First-principles data

Mn on Ga's site next to O on N's site in wurtzite GaN [P63mc] (charge 0, spin 5/2, about Cs symmetry, nucleus: Mn with 3 N at 2.05 Å and 1 O at 2.16 Å, part of the defect and with the most spin) was studied in r²SCAN on HSE06 geometries (remark: transition-metal guests' couplings missed their lab check; the orbital term is left out, and may be large), where its isotropic hyperfine constant a of ⁵⁵Mn equals -65.5 MHz and its dipolar part T of the ⁵⁵Mn hyperfine interaction (A∥ = a_iso + 2T) equals -2.38 MHz.
Within DD-PBE0 on HSE06 geometries, a defect pair of an interstitial Mn atom and a substitutional Au dopant (Mn(i)–Au(Si)) in c-Si (charge 0, spin 2, about Cs symmetry, nucleus: Mn with 9 Si at 2.50 to 2.77 Å and 1 Au at 2.54 Å, part of the defect and with the most spin) (remark: transition-metal guests' couplings missed their lab check; sensitive to the k-mesh; rough, as it's sensitive to the k-mesh; the orbital term is left out, and may be large) is found to have an isotropic hyperfine constant a of ⁵⁵Mn of -32.6 MHz and a dipolar part T of the ⁵⁵Mn hyperfine interaction (A∥ = a_iso + 2T) of 4.58 MHz.
Within HSE06, Mn at the Ti position (Mn(Ti)) in antiferrodistortive SrTiO3 (charge -1, spin 2, about C1 symmetry, nucleus: Mn with 6 O at 1.92 to 2.10 Å, part of the defect and with the most spin) (remark: transition-metal guests' couplings missed their lab check; some of the distortion may be the host's own; the orbital term is left out, and may be large) is found to have an isotropic hyperfine constant a of ⁵⁵Mn of -133 MHz and a dipolar part T of the ⁵⁵Mn hyperfine interaction (A∥ = a_iso + 2T) of 32.3 MHz.